DFT results

## gas-phase insertion reaction of SiF2 with WOCl4 giving WO(SiClF2)Cl3
ωB97X-D3(BJ) results
charge on the tungsten centre in the product by Hirshfeld partitioning: 0.58 e
charge on the silicon centre in the product by Hirshfeld partitioning: 0.35 e

## addition WO2Cl2(g) + CH4(g) → W(CH3O)(OH)Cl2(g)
ωB97X-D3(BJ) results
charge on the tungsten centre in the product by Hirshfeld partitioning: 0.61 e
charge on the carbon centre in the product by Hirshfeld partitioning: -0.02 e

## addition WO2Cl2(g) + H2(g) → WH(O)(OH)Cl2(g)
ωB97X-D3(BJ) results
charge on the tungsten centre in the product by Hirshfeld partitioning: 0.70 e

## bimolecular oxidative-addition reaction between W(CO)5(g) and SiH2Cl2(g) producing W(SiH2Cl)Cl(CO)5(g)
ωB97X-D3(BJ) results
charge on the tungsten centre in the product by Hirshfeld partitioning: 0.07 e

## addition WOCl4(g) + BH3(g) → WH(BH2O)Cl4(g)
ωB97X-D3(BJ) results
remark: a species has a lower, rearranged form
charge on the tungsten centre in the product by Hirshfeld partitioning: 0.61 e
charge on the boron centre in the product by Hirshfeld partitioning: 0.25 e

## gas-phase insertion reaction of SiH2 with WOCl4 giving WO(SiH2Cl)Cl3
ωB97X-D3(BJ) results
charge on the tungsten centre in the product by Hirshfeld partitioning: 0.56 e
charge on the silicon centre in the product by Hirshfeld partitioning: 0.21 e

## gas-phase oxidative addition WCp2 + SiH2Cl2 → WH(SiHCl2)Cp2
ωB97X-D3(BJ) results
charge on the tungsten centre in the product by Hirshfeld partitioning: 0.15 e

## the gas-phase insertion WO2Cl2 + SiCl2 → WO2(SiCl3)Cl
ωB97X-D3(BJ) results
charge on the tungsten centre in the product by Hirshfeld partitioning: 0.67 e
charge on the silicon centre in the product by Hirshfeld partitioning: 0.24 e

## addition WOCl4(g) + H2O(g) → W(OH)2Cl4(g)
ωB97X-D3(BJ) results
charge on the tungsten centre in the product by Hirshfeld partitioning: 0.69 e

## the gas-phase reaction WCl5 + cyclo[NHSiH2NHSiH2] → W(NHSiH2NHSiH2Cl)Cl4, second reactant: a molecular model of a silazane ring of two Si; surface modeled: silicon nitride
ωB97X-D3(BJ) results
charge on the tungsten centre in the product by Hirshfeld partitioning: 0.56 e
partial charge on the reaction-site silicon of the product (Hirshfeld): 0.39 e

## gas-phase insertion reaction of SiH2 with WBr5 giving W(SiH2Br)Br4
ωB97X-D3(BJ) results
remark: the bond is only partly broken in the product
charge on the tungsten centre in the product by Hirshfeld partitioning: 0.26 e
charge on the silicon centre in the product by Hirshfeld partitioning: 0.21 e

## addition WO2Cl2(g) + SiH4(g) → W(SiH3O)(OH)Cl2(g)
ωB97X-D3(BJ) results
charge on the tungsten centre in the product by Hirshfeld partitioning: 0.64 e
charge on the silicon centre in the product by Hirshfeld partitioning: 0.41 e

## gas-phase reaction WF6 + cyclo[NHSiH2NHSiH2] → W(NHSiH2NHSiH2F)F5, second reactant: a molecular model of a silazane ring of two Si; surface modeled: silicon nitride
ωB97X-D3(BJ) results
charge on the tungsten centre in the product by Hirshfeld partitioning: 0.93 e
partial charge on the reaction-site silicon of the product (Hirshfeld): 0.45 e

## addition WO2Cl2(g) + N2H4(g) → WO(NH2NH)(OH)Cl2(g)
ωB97X-D3(BJ) results
charge on the tungsten centre in the product by Hirshfeld partitioning: 0.70 e